Simulation summary

We ran DFT-PBE on Tl3Cl2I [P-6m2] and found that its harmonic average of the effective mass of holes over crystal directions is 0.423 mₑ, its Voigt–Reuss–Hill shear modulus is 5.04 GPa, its VRH-averaged elastic modulus E is 13.74 GPa, its C11 is 19.93 GPa and its C12 is 13.61 GPa. We ran DFT (LDA) on monoclinic K3RbTa4O12 [C2] (remark: doubtful) and found that its harmonic average of the effective mass of holes over crystal directions is 6.088 mₑ. We ran r2SCAN+D3(BJ)-ATM on monoclinic As2SSeBr2 [P2_1/m] (remark: doubtful) and found that its harmonic average of the effective mass of holes over crystal directions is 2.978 mₑ. We ran DFT-PBE on YF3 [Pm-3m] (remark: doubtful) and found that its harmonic average of the effective mass of holes over crystal directions is 4.445 mₑ. When wurtzite-derived Zn3MoN4 is calculated with DFT (r2SCAN), the harmonic average of the effective mass of holes over crystal directions is 1.493 mₑ. We ran DFT (LDA) on orthorhombic WMoO6 [Pmn2_1] and found that its harmonic average of the effective mass of holes over crystal directions is 1.780 mₑ. When monoclinic SnGe2O6 [C2] is calculated with DFT-PBEsol (remark: doubtful), the harmonic average of the effective mass of holes over crystal directions is 5.186 mₑ. We ran r2SCAN+D3(BJ) on a two-dimensional crystal of monoclinic WMoSe3Te [C2/m] (1L) and found that its harmonic average of the effective mass of holes over crystal directions is 0.540 mₑ. When AsPS3 [P21/c] is calculated with r2SCAN+D4, the harmonic average of the effective mass of holes over crystal directions is 1.145 mₑ. When a two-dimensional crystal of trigonal boron arsenide (BAs) [P3m1] (4L) is calculated with rev-vdW-DF2 (remark: doubtful), the harmonic average of the effective mass of holes over crystal directions is 0.600 mₑ. When rhombohedral Au6CdZrS6 [R3] is calculated with DFT-PBEsol, the harmonic average of the effective mass of holes over crystal directions is 1.431 mₑ. When TiSn2SiO8 [P3m1] is calculated with DFT (r2SCAN), the harmonic average of the effective mass of holes over crystal directions is 3.055 mₑ. We ran DFT (r2SCAN) on trigonal Ga6PN5 [P31m] and found that its harmonic average of the effective mass of holes over crystal directions is 0.435 mₑ, its Voigt–Reuss–Hill shear modulus is 97.82 GPa, its VRH-averaged elastic modulus E is 245.7 GPa, its highest Γ-point phonon frequency of the simulation cell is 660.7 cm^-1, its ΔH_mix relative to GaN (P63mc) and GaP (P63mc) is 116.7 meV atom⁻¹ and its Hill-averaged Poisson ratio is 0.256. We ran DFT-PBEsol on Li4AlGa3O8 [P1] and found that its harmonic average of the effective mass of holes over crystal directions is 1.227 mₑ and its ΔH_mix relative to LiGaO2 (Pna21) and LiAlO2 (Pna21) is 1.856 meV atom⁻¹. We ran WC on a two-dimensional crystal of monoclinic Ge2SSe [P2_1/m] (2L) (remark: doubtful) and found that its harmonic average of the effective mass of holes over crystal directions is 0.314 mₑ. We ran DFT (r2SCAN) on GeSn4SiN8 [Pm] (remark: doubtful) and found that its harmonic average of the effective mass of holes over crystal directions is 6.425 mₑ. When triclinic Sn3SiS4Se4 [P1] is calculated with DFT-PBEsol (remark: doubtful), the harmonic average of the effective mass of holes over crystal directions is 0.679 mₑ. We ran rSCAN on orthorhombic Ti4PdPt3Sn2Si2 [Cmm2] and found that its harmonic average of the effective mass of holes over crystal directions is 0.773 mₑ and its ΔH_mix relative to Ti4PdPt3Sn4 (P-43m) and Ti4PdPt3Si4 (P-43m) is 25.42 meV atom⁻¹. We ran DFT-PBEsol on rhombohedral ScIn2GaO6 [R3] (remark: doubtful) and found that its harmonic average of the effective mass of holes over crystal directions is 1.585 mₑ. We ran DFT-PBEsol on CdZn3S2O2 [Amm2] and found that its harmonic average of the effective mass of holes over crystal directions is 0.360 mₑ, its Voigt–Reuss–Hill shear modulus is 24.14 GPa, its VRH-averaged elastic modulus E is 66.22 GPa, its highest Γ-point phonon frequency of the simulation cell is 517.2 cm^-1 and its ΔH_mix relative to CdZn3O4 (Amm2) and CdZn3S4 (Amm2) is 8.754 meV atom⁻¹. When InGaSeTe [R3m] is calculated with DFT (LDA), the harmonic average of the effective mass of holes over crystal directions is 0.104 mₑ, the Voigt–Reuss–Hill shear modulus is 16.79 GPa, the VRH-averaged elastic modulus E is 42.15 GPa, the C11 is 77.68 GPa and the C12 is 22.12 GPa. We ran DFT-PBEsol on rhombohedral Sn3GeSi4C8 [R3m] and found that its harmonic average of the effective mass of holes over crystal directions is 0.451 mₑ and its ΔH_mix relative to SnSiC2 (R3m) and GeSiC2 (R3m) is 13.84 meV atom⁻¹. We ran vdW-DF-cx on a two-dimensional crystal of rhombohedral chromium silicon telluride (CrSiTe3) [R-3] (1L) and found that its harmonic average of the effective mass of holes over crystal directions is 0.275 mₑ and its maximum atom-resolved spin moment is 3.104 μB. When cubic Zr4Ni3PdSn4 [P-43m] is calculated with DFT (r2SCAN), the harmonic average of the effective mass of holes over crystal directions is 0.520 mₑ, the Voigt–Reuss–Hill shear modulus is 75.04 GPa, the VRH-averaged elastic modulus E is 189.0 GPa, the highest Γ-point phonon frequency of the simulation cell is 228.9 cm^-1, the ΔH_mix relative to ZrNiSn (F-43m) and ZrPdSn (F-43m) is 8.770 meV atom⁻¹ and the Hill-averaged Poisson ratio is 0.259.